First-principles data

When lithium cobalt boride (LiCo<sub>4</sub>B<sub>4</sub>) [P4<sub>2</sub>/n] is calculated with r2SCAN, the shear strain γ at the maximum of the stress–strain curve is 20 % and the ideal shear strength on the (001) plane along the a axis is 14.2 GPa.